Simulation summary

Ba8ZrTi7O24 in I4mm, neutral O vacancy, O-rich | r2SCAN meta-GGA | formation enthalpy 5.13 eV
orthorhombic Ca2Pd2Sb (calcium palladium antimonide) in #43, (100) surface plane | r2SCAN meta-GGA | surface energy γ 0.79 J/m2
Na2AgSn2 in I41/amd | r2SCAN+rVV10 | E_form -0.20 eV atom⁻¹
tetragonal Lu3NiRh2 intermetallic in #123 | r2SCAN meta-GGA | shear modulus 50 GPa | modulus of elasticity in tension 132 GPa
trigonal Ga35BN36 in #156 | r2SCANh | theoretical E_g 3.19 eV
CuAg5 in P4/mmm, (102) surface | r2SCAN meta-GGA | work function 4.35 eV
orthorhombic Ce2(CN2)NCl in #65, (201) surface plane, slab: large | learned potential, on a structure that it relaxed and DFT didn't | ΔE_O* (MLFF energy and relaxation, not DFT-relaxed) -0.349 eV
orthorhombic Sr2(CN2)F2 in #64, (311) surface plane | r2SCAN+rVV10 | valence band maximum below the vacuum level 4.28 eV
orthorhombic La3AlTe6 (lanthanum aluminum telluride) in #36 | HSE06 hybrid DFT | E_form -1.53 eV atom⁻¹
tetragonal BaRh2Sn2 intermetallic in #139, (103) surface plane | DFT (PBEsol) | work function 3.81 eV
La3Mg4Si4 in Immm | r2SCAN meta-GGA | volume per atom 23.6 Å³ per atom
orthorhombic Li3FeO3 (lithium iron oxide) in #62, (100) surface plane | r2SCAN+U | surface energy γ 1.05 J/m2
tetragonal Be2SnSiP4 in #82 | r2SCAN meta-GGA | D_calc 3.28 g/cc | decomposition energy ΔE_d (compound minus competing phases) 18 meV/atom | cohesive energy (E_coh) 3.99 eV atom⁻¹
tetragonal Ti5ZnSb2 (titanium zinc antimonide) in #140 | r2SCAN meta-GGA | volume per atom 17.6 Å³ per atom
monoclinic double perovskite Sr2ScNbO6 | r2SCAN meta-GGA (remark: without LO-TO splitting) | highest phonon wavenumber at q = 0 (without LO–TO splitting) 814 cm⁻¹
Ni8As in I4/mmm | r2SCAN meta-GGA | largest site-resolved magnetic moment 0.64 Bohr magnetons | magnetization 0.49 T | Fermi-level spin polarization magnitude 55 % | E(lowest non-FM order) − E(FM) 28 meV per magnetic atom
Ca7Zr8Ge(BO3)16 in R3, (10-14) surface | r2SCAN meta-GGA | surface energy γ 0.89 J/m2
Ca5Au4 in P21/c, (102) surface | r2SCAN meta-GGA | work function 2.91 eV
cubic MgMo2O4 (magnesium molybdenum oxide) in #227, (110) surface plane, against: GaAs | r2SCAN+U+rVV10 (remark: from the mean of two faces 0.9 eV apart; about 0.6 eV less on a face of like energy) | conduction-band discontinuity ΔE_C with respect to GaAs (no hybrid-functional correction) 2.58 eV
monoclinic Ga8ZrGe3Br32 in #12 | HSE06 hybrid DFT | theoretical E_g 0.97 eV
pyrochlore Sc2Si2O7 in Fd-3m, interstitial N | the study of a defect (r2SCAN, against HSE06's band edges) | ΔH_f of the defect at E_F = E_VBM + E_g/2 in its most favorable growth limit 6.28 eV | interstitial formation energy at mid-gap (elemental reference) 5.25 eV
tetragonal Au2CdBi intermetallic in #123 | r2SCAN meta-GGA | volume per atom 21.6 Å³ per atom
GdVO4 in I41/a | r2SCAN+U | shear modulus 61 GPa | modulus of elasticity in tension 162 GPa
Hf16Zr16Ni in P4/mmm, no spin | r2SCAN meta-GGA | E_form 0.08 eV atom⁻¹
orthorhombic Y4CdS2 (yttrium cadmium sulfide) in #63 | r2SCAN+rVV10 | E_form -1.46 eV atom⁻¹
monoclinic SrSeO3 (strontium selenite) in #11 | a search for surface states (r2SCAN) (remark: may differ on a face or cut of like energy) | theoretical energy depth to which empty surface states extend into the bandgap 0.03 eV | theoretical energy by which filled surface states extend into the bandgap 0.00 eV | theoretical total extent of surface states into the band gap 0.03 eV
cubic Zr6Cu16Al7 intermetallic in #225 | r2SCAN meta-GGA | E_form -0.39 eV atom⁻¹
orthorhombic Zr2Cu2Ga3 intermetallic in #63 | r2SCAN+rVV10 | D_calc 7.62 g/cc | decomposition energy ΔE_d (compound minus competing phases) 11 meV/atom | cohesive energy (E_coh) 4.71 eV atom⁻¹ | total density of states (TDOS) at E_F 0.25 per eV per atom
tetragonal NaAg2SbO4 in #91 | r2SCAN meta-GGA | net magnetic moment μ 0.00 μ_B/atom
orthorhombic CrNi5 intermetallic in #65 | r2SCAN+rVV10 (remark: the magnetic order is undecided) | net magnetic moment μ 0.83 μ_B/atom
tetragonal CuAu6Zn2 intermetallic in #136 | r2SCAN meta-GGA | net magnetic moment μ 0.00 μ_B/atom
orthorhombic Ga2V3O8 (gallium vanadium oxide) in #64 | r2SCAN meta-GGA | volume per atom 10.7 Å³ per atom